Calculated properties

Calculations on AgMnCrS4 (Imma) (at 300 K) with DFT-r2SCAN yield a median mean free path of heat carriers of 60 nm, a v$_{median}$ of heat-carrying phonons of 2.3 km/s and a thermal-conductivity-weighted median phonon lifetime of 24 ps.
Calculations on Ba$_5$Re$_3$O$_{15}$Cl (P6$_3$cm) with DFT-r2SCAN yield an average on-site force constant of Ba of 89 N/m, an average on-site force constant of Re of 984 N/m, an average on-site force constant of O of 245 N/m and an average on-site force constant of Cl of 26 N/m.
With DFT-r2SCAN, we obtain for yttrium(III) oxide (Y$_2$O$_3$) (R$\bar{3}$c) (at T = 600 K) a median mean free path of heat carriers of 38 nm, a v$_{median}$ of heat-carrying phonons of 3.4 km/s and a thermal-conductivity-weighted median phonon lifetime of 9.6 ps.
Calculations on Sr$_2$AuAs (Fm$\bar{3}$m) (at T = 300 K) with r2SCAN+rVV10 yield a wavenumber below which modes carry 50% of the heat in a polycrystal with 100 nm grains of 92 1/cm and a wavenumber below which modes carry 90% of the heat in a polycrystal with 100 nm grains of 132 1/cm.
Calculations on SrSi(BO$_3$)$_2$ (R$\bar{3}$) (at T = 300 K) with DFT-r2SCAN yield a median mean free path of heat carriers of 32 nm, a v$_{median}$ of heat-carrying phonons of 4.1 km/s and a thermal-conductivity-weighted median phonon lifetime of 8.8 ps.
With r2SCAN + SOC, we obtain for holes in the valence band of BiSbO$_3$ (Pnnm) an absolute Seebeck coefficient S(T = 300 K) at doping level N = 1e+18 cm⁻³ of 694 μV/K, an absolute Seebeck coefficient S(T = 300 K) at doping level N = 1e+19 cm⁻³ of 496 μV/K, an absolute Seebeck coefficient S(T = 300 K) at doping level N = 1e+20 cm⁻³ of 300 μV/K and an absolute Seebeck coefficient S(T = 300 K) at doping level N = 1e+21 cm⁻³ of 126 μV/K.
With DFT-r2SCAN, we obtain for Zn$_4$TeSe$_3$ (P$\bar{4}$3m) a binding energy E$_b$ of the Frohlich hole polaron of 22 meV and a binding energy E$_b$ of the Frohlich electron polaron of 10 meV.
With DFT-r2SCAN, we obtain for In3GeO6 (Cmc21) (at 300 K) a wavenumber below which modes carry 50% of the heat in a polycrystal with 100 nm grains of 61 1/cm and a wavenumber below which modes carry 90% of the heat in a polycrystal with 100 nm grains of 178 1/cm.
With DFT-r2SCAN, we obtain for BaCu$_3$InS$_4$ (Ama2) an ε$_{inf}$ of 7.15, a lattice contribution to the static dielectric constant of 6.05, a refractive index of 2.67, a linear birefringence of 0.024, a normal-incidence reflectance below the band gap of 0.208 and an electronic dipole polarizability of 30.5 Å³ per formula unit.
Calculations on F 1s in orthorhombic yttrium trifluoride (Pnma) (reference: LiF, in space group 225) with DFT-r2SCAN yield a core-level shift of -0.39 eV, an initial-state contribution to the binding energy shift of 0.44 eV and a screening correction to the initial-state core-level shift of -0.83 eV.
When CeO2 (Fm-3m) is measured, the zone-centre LO phonon is 585 cm⁻¹ (F1u mode). With DFT-r2SCAN, we obtain for ceria (cerium(IV) oxide) (Fm$\bar{3}$m) a vibrational frequency with the highest IR intensity of 267 1/cm, an integrated molar absorption coefficient of the strongest IR band of 3684 km/mol, a sum of IR intensities of 3684 km/mol and a highest polar longitudinal optical phonon frequency of 542 1/cm.
With DFT-r2SCAN, we obtain for Ba3In4O9 (R32) (remark: has imaginary modes) a softest phonon mode frequency (negative if unstable) of -35 1/cm, a largest phonon frequency in the Brillouin zone of 678 1/cm and a highest zone-centre LO frequency of 678 1/cm.
Calculations on Sc$_4$Bi$_3$Te (Cmmm) with PBEsol + SOC yield a plasma energy ħω_p along a of 3.4 eV, a b-axis plasma energy of 3.4 eV and a plasma energy along the c axis of 3.4 eV.
Calculations on Bi3MnO7 (Pm) with DFT-HSE06 yield an ε$_{inf}$ of 7.02, a refractive index of 2.65, a linear birefringence of 0.091, a normal-incidence reflectance below the band gap of 0.204 and an electronic dipole polarizability of 24.3 Å³ per formula unit.
Calculations on Eu$_7$Cl$_2$F$_{12}$ (P$\bar{6}$) with DFT-r2SCAN yield a largest phonon frequency in the Brillouin zone of 379 1/cm, a highest zone-centre LO frequency of 379 1/cm, a phonon band centre of 192 1/cm, a θ$_D$ (from mean phonon frequency) of 368 K, a width of the largest phonon bandgap of 0 1/cm and a ZPE of 35.6 meV per atom.
Calculations on Ru(TeO$_3$)$_2$ (P2$_1$/c) (at T = 600 K) with DFT-r2SCAN yield a κ$_L$ ∥ a (within one 100 nm grain) of 2.7 W/mK, a grain-interior phonon thermal conductivity parallel to b at 100 nm grain size of 1.2 W/mK and a lattice thermal conductivity along the c axis within a single 100 nm grain of 1.8 W/mK.
With r2SCAN+U and HSE06, we obtain for Fe$_5$Si$_3$O$_{12}$ (Cc) an elastic stiffness C44 of 77.2 GPa, an elastic stiffness C55 of 61.8 GPa, an elastic stiffness C66 of 61.4 GPa, an elastic stiffness C15 of 1.2 GPa, an elastic stiffness C25 of 1.1 GPa and an elastic stiffness C35 of 2.1 GPa.
With HSE06 + SOC, we obtain for holes in the valence band of Sr$_2$La$_2$MgTi$_3$O$_{12}$ (P1) an absolute Seebeck coefficient S(T = 600 K) at doping level N = 1e+18 cm⁻³ of 750 μV/K, an absolute Seebeck coefficient S(T = 600 K) at doping level N = 1e+19 cm⁻³ of 552 μV/K, an absolute Seebeck coefficient S(T = 600 K) at doping level N = 1e+20 cm⁻³ of 356 μV/K and an absolute Seebeck coefficient S(T = 600 K) at doping level N = 1e+21 cm⁻³ of 176 μV/K.
Calculations on FeCrV$_2$O$_8$ (C2/m) with DFT-HSE06 yield an ε$_{inf}$ of 4.77, a refractive index of 2.18, a linear birefringence of 0.010, a normal-incidence reflectance below the band gap of 0.138 and an electronic dipole polarizability of 19.1 Å³ per formula unit.
With r2SCAN+U, we obtain for MnTi$_2$O$_5$ (C2/c) a √⟨u²⟩ per Cartesian component for Mn at 0 K of 0.044 Å, a √⟨u²⟩ per Cartesian component for Ti at 0 K of 0.040 Å and a √⟨u²⟩ per Cartesian component for O at 0 K of 0.055 Å.
With DFT-r2SCAN, we obtain for Ge2SeS (Pmc21) an orientationally averaged clamped-ion permittivity of 11.80, a mean static relative permittivity ε$_s$ of 19.2, a mean polar phonon frequency of 29 meV and an average phonon energy of 20 meV.
With r2SCAN + SOC, we obtain for negative charge carriers (e⁻) in scandium dihydrogen phosphate (Sc(H$_2$PO$_4$)$_3$) (R3c) (remark: The electrons are so heavy that they may hop rather than move in bands, which the calculation assumes) an absolute Seebeck coefficient S(T = 300 K) at doping level N = 1e+18 cm⁻³ of -761 μV/K, an absolute Seebeck coefficient S(T = 300 K) at doping level N = 1e+19 cm⁻³ of -563 μV/K, an absolute Seebeck coefficient S(T = 300 K) at doping level N = 1e+20 cm⁻³ of -365 μV/K and an absolute Seebeck coefficient S(T = 300 K) at doping level N = 1e+21 cm⁻³ of -169 μV/K.
With DFT-r2SCAN, we obtain for Zn$_3$MnS$_4$ (P3m1) (at T = 600 K) a lattice thermal conductivity κ$_L$ in the a direction of 8.9 W/mK, a b-direction phonon thermal conductivity k$_{ph}$ of 8.9 W/mK and a κ$_{lat}$ (c axis) of 7.6 W/mK.
With r2SCAN + SOC, we obtain for InAlSb$_2$ (I$\bar{4}$2d) (remark: The undoped crystal's own electrons and holes change the coefficient by 10 μV/K or more up to 10¹⁸ per cm³ at 900 K, and the second set's often at heavier doping and lower temperature too. Those values hang on the gap, and on giving electrons and holes the same relaxation time. r2SCAN usually makes a gap too narrow. HSE06 gives these bands a gap of 1.15 eV) a relaxation-time-normalized electrical conductivity of the undoped crystal parallel to the a axis at 600 K of 0.00065 ×10¹⁸ per Ω m s, a relaxation-time-normalized electrical conductivity of the undoped crystal parallel to the a axis at 900 K of 0.028 ×10¹⁸ per Ω m s, an intrinsic σ/τ along c at 600 K of 0.00060 ×10¹⁸ per Ω m s and an intrinsic σ/τ along c at 900 K of 0.025 ×10¹⁸ per Ω m s.